{"formula": "bilayer of CdI2-prototype ZnCl2 with antiparallel layers sliding from the AbC AcB to the AbC BaC stacking", "case": "stacking listed bottom to top, anions in uppercase", "xc": "r2SCAN+rVV10", "remark": "not checked against measurements; rough, as the fitted sliding curve is poor", "E_barrier for interlayer sliding [meV per unit cell]": 9.96, "interlayer sliding barrier per unit area [meV/Å^2]": 0.924}
{"formula": "bilayer of α-In2Se3-type In2Te3 (fourfold side down) on α-In2Se3-type In2Te3 (fourfold side up) sliding from AcBbA BcCaB to AcBbA CaAbC stacking", "case": "stacking listed bottom to top, anions in uppercase", "xc": "LDA", "remark": "not checked against measurements; a layer's own planes slip at some shifts, so it may keep its form only by symmetry; a change to the β form may be easier than sliding", "E_barrier for interlayer sliding [meV per unit cell]": 29.08, "interlayer sliding barrier per unit area [meV/Å^2]": 1.847}
{"formula": "a bilayer of α-In2Se3-type In2S3 (fourfold side down) on α-In2Se3-type In2S3 (fourfold side up) sliding from AcBbA BcCaB to AcBbA CaAbC stacking", "case": "at +2% biaxial strain, sites lettered from the bottom, anions in capitals", "xc": "rev-vdW-DF2", "remark": "not checked against measurements; a layer's own planes slip at some shifts, so it may keep its form only by symmetry; this method probably binds layers somewhat too strongly; a change to the β form may be easier than sliding", "E_barrier for interlayer sliding [meV per unit cell]": 23.34, "interlayer sliding barrier per unit area [meV/Å^2]": 1.712}
{"formula": "a bilayer of H-WSeTe (Se-W-Te from the bottom) sliding from AbA BaB to AbA CbC stacking", "case": "sites lettered from the bottom, anions in capitals", "xc": "r2SCAN+rVV10", "remark": "not checked against measurements", "energy barrier E_b for sliding away from the AbA CbC registry [meV per unit cell]": 2.71, "maximum lateral restoring force per unit area for interlayer sliding out of AbA BaB stacking [MPa]": 624}
{"formula": "a bilayer of α-In2Se3-type Al2Se3 (fourfold side up) on α-In2Se3-type Al2Se3 (fourfold side down) sliding from AbBcA BaCcB to AbBcA CbAaC stacking", "case": "sites lettered from the bottom, anions in capitals", "xc": "rev-vdW-DF2", "remark": "not checked against measurements; sensitive to the choice of valence shells; a change to the β form may be easier than sliding", "E_barrier for interlayer sliding [meV per unit cell]": 15.53, "interlayer sliding barrier per unit area [meV/Å^2]": 1.265}